tetragonal Ba2RhH4 in I4/mmm / phonons alone in r2SCAN, at 300 K / mean free path of electrons at 300 K in r2SCAN: 12.8 nm
LuOI in P4/nmm / HSE06 / theoretical least direct gap: 4.64 eV
rhombohedral LiCuMg2N2 in R3m / r2SCAN / density: 3.76 g/cm³ / energy above competing phases: 218 meV/atom / cohesive energy: 3.51 eV/atom / states at Fermi level: 0.03 per eV per atom
tetragonal PbSe2 (lead diselenide) in I4/mcm / r2SCAN / formation energy: -0.41 eV per atom
cubic PdGaGe in F-43m / r2SCAN+rVV10 / net magnetic moment: 0.00 μB per atom
tetragonal CdIn4I2Br4 in P4/mnc / an optimally tuned hybrid (PBE-based, with a spin-orbit correction) / theoretical excess of the least direct gap over the band gap, by the optimally tuned hybrid: 0.00 eV
orthorhombic Y4GaGe3 in Pmm2 / isotropic Eliashberg theory in PBEsol / superconducting temperature by isotropic Eliashberg theory: 0.0 K
orthorhombic LuSiB3O8 in Pna21 / r2SCAN / density: 4.99 g/cm³ / energy above competing phases: 22 meV/atom / cohesive energy: 6.82 eV/atom
rhombohedral CsSnCl3 (caesium tin chloride) in R3c / the Wannier-Mott model (on r2SCAN's masses and permittivity) / radius of the exciton by the Wannier-Mott model: 3.7 Å / binding energy of the exciton by the Wannier-Mott model: 0.555 eV
Be2W2BN5 in R3m / r2SCAN / net magnetic moment: 0.00 μB per atom
rhombohedral KSb(BO3)2 in R-3 / r2SCAN / density: 3.68 g/cm³ / energy above competing phases: -16 meV/atom / cohesive energy: 5.50 eV/atom
hexagonal CuS (copper(II) sulphide) in P-6m2 / PBEsol / theoretical band gap: 0.00 eV